DFT results

bare Mo(110) versus amorphous Si3N4 with 4.3 NH2 and 4.3 NH per nm², initial uptake of bis(tert-butylimido)bis(dimethylamido)molybdenum after the inhibitor acetic acid (100 Pa; a full layer wherever it stays), precursor at 10 Pa by transition-state theory on optB88-vdW//r²SCAN+rVV10 (no better than guessing on published processes) (remark: r2SCAN+rVV10 missed its lab check on sticking probabilities; first steps on ideal surfaces, not a film's selectivity; one patch of a glass that a learned potential made; the slab has a lower form; this approach missed its lab check on selectivity; uptake on Si3N4 is rough) => log10 of the uptake rate ratio of Mo(110) to Si3N4 at 150 °C 5.6
clean α-Al2O3(0001) surface, surface Al atom (bonded to 3 O; level with the surface's top heavy atom; one of 7 alike) by HSE06 ΔSCF on r²SCAN+rVV10 geometries => ΔE_B(Al 2p3/2) relative to the substrate line 0.43 eV
amorphous InGaZnO4 (cooled at 3 K/ps), O atom (bonded to 1 In, 1 Ga and 1 Zn; 3.05 Å from the defect) at an O vacancy holding one H (charge -1; as H on metal; the missing O was bonded to 2 Ga and 1 Zn; nearest metals Zn at 1.4 Å, Ga at 1.4 Å, Ga at 2.0 Å, Zn at 3.4 Å and Zn at 3.7 Å) by r²SCAN (remark: not checked against measurements; a learned potential made the glass; it may ionize in a larger cell; metals trap two of the electrons, and in HSE06 such forms are almost never as stable as charge +1; without the cell's charged background, about 0.2 eV higher per unit of positive charge; with the core hole its sign may differ) => initial-state O 1s binding energy relative to the average for oxygen in the defect-free film -0.45 eV, O 1s BE shift (initial state only, same atom, defective minus pristine) -0.22 eV
aqueous ligand substitution [Zr(OH)4(H2O)2] + H4SiO4 → [Zr(H3SiO4)(OH)3(H2O)2] + H2O, ligand, in any protonation state: silicate by r²SCAN-D4/SMD//B3LYP-D4 with no outer waters (remark: not checked against measurements, and ωB97M-V/SMD's mean absolute error on binding constants is 8.1 log units) => log K at 25 °C 4.4
T-phase (P42/nmc) HfO2 (001) film with 6 layers of metal ions and vacuum on both sides, indexed on a 3.6 × 3.6 × 5.2 Å cell, with 1 × (O replaced by NH) on each face per 25 Å² cell by one-shot HSE06 on r²SCAN+rVV10 orbitals and geometries (remark: not checked against measurements; it may have no barrier to the lower form; sensitive to the arrangement of H; only metastable) => ionization energy shift with respect to the bare film (referenced to the bulk band edge, average of both faces) -1.02 eV
Cu (Fm-3m), Na migration by the vacancy mechanism, on Cu's site, paired with a vacancy of Cu by PBEsol on r²SCAN geometries (remark: the same calculation in r2SCAN missed its lab check on differences between solutes) => diffusion activation energy at the equilibrium vacancy concentration 1.72 eV, diffusion activation energy at constant vacancy concentration 0.47 eV
BAs (No. 216), extrinsic (extra-plane) stacking fault on (111) by HSE06 on r²SCAN geometries (remark: not checked against measurements) => planar fault energy 33.4 mJ/m²
adsorbed CH3CCHCCH on Mo(321) by r²SCAN+rVV10//rev-vdW-DF2 (remark: the same calculation in rev-vdW-DF2 missed its lab check) => formation energy ΔE_f with respect to gaseous CH4 and H2 3.29 eV
(101)-oriented α-cristobalite SiO2 with a single-silanol surface concentration of 4.9 × 10¹⁴ cm⁻², Ta atom (in C2H5Cl3Ta; bonded to C and 3 Cl, and to 2 O of the surface) of the adsorbed product of the step O-TaCl4* + BEt3 → O-TaEtCl3* + BEt2Cl (earlier: TaCl5 binds at O-H and loses Cl as HCl), coverage 0.61 per nm² by PBEsol ΔSCF on r²SCAN+rVV10 geometries (remark: not checked against measurements; the product may have lower forms; less sure for a transition metal in a compound) => Ta 4f7/2 binding energy shift relative to Ta bonded to 5 Cl in gas-phase TaCl5 -1.16 eV
hafnon (HfSiO4), fluorine atom occupying an oxygen lattice site, in its lowest form at each charge by DD-r²SCAN (remark: not checked against measurements) => lowest diagonal component of the elastic dipole tensor in its principal axes, for charge state +1 and a Fermi level at the valence band edge (positive if it swells the crystal) -1.4 eV, intermediate principal value of the force dipole tensor (elastic dipole, positive for dilation of the crystal) in the +1 charge state, E_F at the valence band top 1.1 eV, highest elastic dipole principal value for the defect with charge +1, Fermi level at the top of the valence band (expansion positive) 4.9 eV
HCHO on Al-terminated Al3Ta(110) by rev-vdW-DF2 (remark: this method missed its lab check on binding energies) => ΔG_ads (harmonic approximation, 200 °C, 10 Pa) -0.30 eV, ΔG_ads (harmonic approximation, 300 °C, 10 Pa) -0.03 eV, ΔG_ads (harmonic approximation, 400 °C, 10 Pa) 0.23 eV
CuAu-I ordered In0.5Ga0.5As (No. 115), complex formed by a gallium monovacancy and a silicon atom occupying a gallium lattice site, an ordered alloy, in its lowest form at each charge by r²SCAN (remark: not checked against measurements) => lowest diagonal component of the elastic dipole tensor in its principal axes, for charge state -1 and a Fermi level at the valence band edge (positive if it swells the crystal) -9.9 eV, intermediate principal value of the force dipole tensor (elastic dipole, positive for dilation of the crystal) in the -1 charge state, E_F at the valence band top -6.6 eV, highest elastic dipole principal value for the defect with charge -1, Fermi level at the top of the valence band (expansion positive) -4.6 eV
elementary step CH3C(C)(CH2)NH2* + * → CH3C(CH2)NH2* + C* on Co(0001) by harmonic transition-state theory on optB88-vdW//rev-vdW-DF2 (remark: the same calculation in rev-vdW-DF2 missed its lab check on barriers) => log10(k_1/s⁻¹), forward step, T = 200 °C 6.5, log10(k_1/s⁻¹), forward step, T = 300 °C 7.6, log10(k_1/s⁻¹), forward step, T = 400 °C 8.4, base-10 logarithm of the per-site reverse rate constant in s⁻¹ at 300 °C and unit coverages 7.4
W_5 on clean ZrN(100), lowest form found, unreacted with the surface by PBEsol (remark: the same calculation in r2SCAN+rVV10 missed its lab check) => −E_form per atom of the adsorbed cluster, relative to isolated adatoms (positive = stable) 2.10 eV, E_detach (one atom to an isolated adatom) 2.64 eV, energy per metal atom referenced to the bulk phase of the metal 2.25 eV, E_b/n relative to isolated gas-phase atoms (positive = bound) 6.89 eV, binding energy relative to separate adsorbed clusters of 3 and 2 atoms (positive if bound) 3.94 eV
Ru(0001) (clean surface), ordered monolayer of the thiol C4H10S (R-SH → RS* + ½ H2, R = butyl), 3.97 molecules per nm², 1 per cell by rev-vdW-DF2 (remark: this kind of calculation missed its lab check; such changes were mostly too negative) => work function difference (coated minus uncoated) -1.54 eV
gaseous Co(allyl)(CO)⁻, doublet, anion of: (allyl)(carbonyl)cobalt by ωB97X-D3(BJ) => length of the shortest bond between central Co and ligand C 1.704 Å, maximum Co–C distance (central atom to ligand) 2.164 Å, C-Co-allyl angle 166 degrees